Computed values

| Compound | Space group | System | Functional | Remark | Result | experiment |
|---|---|---|---|---|---|---|
| PbNb2O6 | C2/c | - | r²SCAN+rVV10 | - | mass per unit volume 6.94 g/cm3; formation energy ΔEcp relative to the most competing phases -25 meV per atom; cohesive energy (E_coh) 6.40 eV/atom | PbNb2O6 (phase not stated): density = 6.6 g/cm³ (298 K) |
| wurtzite CuI | P6_3mc | - | HSE06 | - | calculated Eg 2.8 eV | CuI (sphalerite, F-43m): band gap = 2.95 eV (298 K, direct) |
| trigonal HfSi2N4 | P-3m1 | - | HSE06 | - | calculated minimum direct band gap 2.75 eV; calculated SOC-corrected band gap 2.12 eV; mass per unit volume 5.99 g/cm3; formation energy ΔEcp relative to the most competing phases 216 meV per atom | - |
| trigonal CaMgZnAs2 | P3m1 | - | HSE06 | - | calculated minimum direct band gap 1.51 eV; calculated SOC-corrected band gap 1.40 eV; mass per unit volume 4.18 g/cm3; formation energy ΔEcp relative to the most competing phases -2 meV per atom | - |
| thortveitite-type In2Si2O7 | - | - | r²SCAN+rVV10 | - | net magnetization 0.0 μB/atom | - |
| monoclinic La5NSe4 | C2/m | (10-1) face | r²SCAN | on (10−1), N next to La, H to N | NH3 dissociated-state energy with the fragments next to each other (r2SCAN meta-GGA) -1.26 eV | - |
| trigonal Pd3Cu3Zn2Al4 | P-3m1 | (0001) face | r²SCAN | - | γ_surf 1.5 J m⁻² | - |
| tetragonal K2NaY2(AsO4)3 | I4_1/acd | germanium-for-arsenic substitution | r²SCAN, against HSE06's band edges | - | donor level below the CBM 4.66 eV | - |
| Ga2TeSe | R3m | - | r²SCAN | - | ΔEf -0.5 eV/atom | - |
| Tl2HfO3 | P-3 | - | r²SCAN+rVV10 | - | shear modulus G 17 GPa; Young's modulus (Y) 45 GPa | - |
| cubic Fe7Co | Im-3m | (100) face | r²SCAN | - | γ_surf 2.5 J m⁻² | - |
| monoclinic LiIrSi2O6 | C2/c | (021) face | r²SCAN | - | IP 5.5 eV | - |
| Cs2Sn(IO3)6 | R-3 | - | r²SCAN | - | ΔEf -0.7 eV/atom | - |
| hexagonal LiBC | P6_3/mmc | (11-20) face | band alignment in G0W0 (on r²SCAN's bands) | about 0.9 eV more on a face of like energy | ionization energy (G0W0) 4.62 eV; G0W0 electron affinity 2.91 eV | - |
| tetragonal BeHgSi2As4 | I-4 | hydrogen interstitial | r²SCAN+rVV10, against HSE06's band edges | - | donor level below the CBM 0.95 eV; defect acceptor level above the valence band edge 0.73 eV; deepest defect transition level, from the nearer of the VBM and CBM 0.73 eV; formation energy of H_i⁺ at the VBM 1.12 eV | - |
| Y5Rh2Te2 | Cmce | - | r²SCAN+rVV10 | the magnetic order is undecided | net magnetization 0.1 μB/atom | - |
| orthorhombic Li2FeAlO4 | C222_1 | - | r²SCAN+U | - | mass per unit volume 3.03 g/cm3; formation energy ΔEcp relative to the most competing phases 44 meV per atom | - |
| orthorhombic Ti8Al2SbN4 | Pmm2 | - | r²SCAN | - | shear modulus G 90 GPa; Young's modulus (Y) 224 GPa | - |
| rhombohedral AlSi3PSe6 | R3m | - | r²SCAN+rVV10 | - | mass per unit volume 3.56 g/cm3; cohesive energy (E_coh) 3.93 eV/atom | - |
| orthorhombic Ir2Ga2Ge | Pbcn | spin-paired calculation | r²SCAN | - | volume per atom 15 Å³/atom | - |
| pyroxene-type BiGaO3 | - | - | r²SCAN+rVV10 | - | volume per atom 14 Å³/atom | - |
| monoclinic Si3O4 | C2 | - | r²SCAN | - | net magnetization 0.0 μB/atom | - |
| monoclinic SrV2F12 | P2_1 | - | r²SCAN+U+rVV10 | - | calculated minimum direct band gap 3.66 eV | - |
| double perovskite Ca3TeO6 | - | - | r²SCAN | - | bulk modulus B0 126 GPa | - |
| lanarkite-type Pb2MoO5 | - | - | HSE06 | - | calculated minimum direct band gap 4.07 eV | - |
| rhombohedral Zr4SiCN4 | R3m | (01-12) face | r²SCAN | - | γ_surf 2.2 J m⁻² | - |
| Rh12Pt2As7 | R-3 | - | r²SCAN | - | ΔEf -0.5 eV/atom | - |
| monoclinic Gd2MgZrO6 | P2_1/c | - | r²SCAN, with HSE06's ε∞ | - | static dielectric constant 23 | - |
| tetragonal MgRu | P4/nmm | - | r²SCAN | - | bulk modulus B0 90 GPa | - |
| monoclinic Cu2Ta4O11 | C2/c | - | HSE06 | - | ΔEf -2.5 eV/atom | - |
| tetragonal Sc2Hf5NbN8 | I4/mmm | - | r²SCAN | - | ΔEf -1.9 eV/atom | - |
| Tl3CdBr2Cl3 | C2/m | - | r²SCAN+rVV10 | - | mass per unit volume 6.28 g/cm3; formation energy ΔEcp relative to the most competing phases 46 meV per atom; cohesive energy (E_coh) 2.84 eV/atom | - |